Simulation summary

1. Ni2AuIn2 (P3m1), neutral gold vacancy defect (11-fold site), 30-atom simulation cell: DFT-PBEsol electronic density of states near the Fermi level (within about 0.4 eV) 0.615 states/eV per atom
2. HfNb4WC4 (P-1), neutral C vacancy (next to 1 Hf, 3 Nb and 2 W), 30-atom cell: DFT-PBEsol electronic density of states near the Fermi level (within about 0.4 eV) 0.406 states/eV per atom
3. Ni10Ag2ZnSb3 (Pmm2), far configuration: DFT (LDA) electronic density of states near the Fermi level (within about 0.4 eV) 0.751 states/eV per atom
4. Zr3TaSi2 (Fmm2): DFT (LDA) electronic density of states near the Fermi level (within about 0.4 eV) 0.486 states/eV per atom
5. CoNi3Al4 (Pmmm): HSE12s electronic density of states near the Fermi level (within about 0.4 eV) 0.281 states/eV per atom
6. VNi2Si3 (P-4m2): PBEsol+SOC (remark: doubtful: the average over energy may be far from the value at the Fermi level itself, and can even change the other way) electronic density of states near the Fermi level (within about 0.4 eV) 0.654 states/eV per atom
7. Ti2Ru (Fmmm): DFT-r2SCAN electronic density of states near the Fermi level (within about 0.4 eV) 0.972 states/eV per atom
8. RhPt2B (Pmmn), neutral rhodium vacancy defect, 32-atom simulation cell: rev-vdW-DF2 electronic density of states near the Fermi level (within about 0.4 eV) 0.688 states/eV per atom
9. HfSnS2Se2 (C2), arsenic at the sulfur position (3-fold site), 1 out of 8: DFT-PBEsol electronic density of states near the Fermi level (within about 0.4 eV) 0.188 states/eV per atom
10. Pd5CuSn2 (Pbam), neutral Pd vacancy (site 1 of 3), 32-atom cell: DFT (LDA) electronic density of states near the Fermi level (within about 0.4 eV) 0.379 states/eV per atom
11. perovskite LaNiO3 (R-3c): OFR2 electronic density of states near the Fermi level (within about 0.4 eV) 0.314 states/eV per atom
12. Sn8Bi2As3P (Pm): DFT-r2SCAN electronic density of states near the Fermi level (within about 0.4 eV) 0.342 states/eV per atom, ΔE_mix vs. R-3m Sn4BiP2 and R-3m Sn4BiAs2 1.309 meV/atom
13. Pd6AuCu2Sn3 (Pmmm), neutral copper on the tin site (next to 2 Au, 2 Cu and 8 Pd), 24-atom simulation cell: DFT-PBEsol electronic density of states near the Fermi level (within about 0.4 eV) 0.339 states/eV per atom
14. PtNi3Al4 (I4/mmm), neutral nickel on the platinum site, 32-atom simulation cell: HSE12 electronic density of states near the Fermi level (within about 0.4 eV) 0.270 states/eV per atom
15. ThSi2-type YSi2, titanium at the yttrium position, 1 out of 10: optB88-vdW electronic density of states near the Fermi level (within about 0.4 eV) 0.432 states/eV per atom
16. Ba2ZrRuO6 (Fm-3m), neutral O vacancy, 30-atom cell: DFT (LDA) electronic density of states near the Fermi level (within about 0.4 eV) 0.415 states/eV per atom, spin polarization near the Fermi level -38.31 %, total spin magnetic moment of the cell 5.438 μ_B, maximum site-projected spin moment 1.722 μ_B
17. YIr6Ge3Si (P-6m2), neutral iridium vacancy defect (12-fold site), 33-atom simulation cell: DFT-PBEsol electronic density of states near the Fermi level (within about 0.4 eV) 0.371 states/eV per atom
18. TiNiSi (P-62m), germanium at the silicon position (next to 3 Ni and 6 Ti), 1 out of 9: DFT-PBEsol electronic density of states near the Fermi level (within about 0.4 eV) 0.667 states/eV per atom
19. BaRh2Zn2 (I4/mmm), neutral Rh interstitial, 25-atom cell: DFT-HSE06 electronic density of states near the Fermi level (within about 0.4 eV) 0.297 states/eV per atom
20. Ti5N2 (P-1), neutral Ti vacancy (site 2 of 3), 28-atom cell: DFT-HSE06 electronic density of states near the Fermi level (within about 0.4 eV) 0.465 states/eV per atom
21. MnAgAl2 (P4/mmm), Re substituting for Mn, 1 in 8: optB88-vdW electronic density of states near the Fermi level (within about 0.4 eV) 0.480 states/eV per atom, spin polarization near the Fermi level -17.67 %, total spin magnetic moment of the cell 16.76 μ_B, maximum site-projected spin moment 2.361 μ_B
22. HfPd9Bi2 (P4/mmm), neutral interstitial hafnium, 24-atom simulation cell: BLYP electronic density of states near the Fermi level (within about 0.4 eV) 0.504 states/eV per atom
23. Ga8SiGe3O4 (C2): DFT-PBEsol electronic density of states near the Fermi level (within about 0.4 eV) 0.112 states/eV per atom, ΔE_mix vs. I-42d Ga2SiO and I-42d Ga2GeO 0.303 meV/atom
24. Hf6Ta4Ga5Ge (C2), middle dopant pair: DFT-PBEsol electronic density of states near the Fermi level (within about 0.4 eV) 0.462 states/eV per atom, binding energy Eb of the defect pair (negative for attraction) 0.028 eV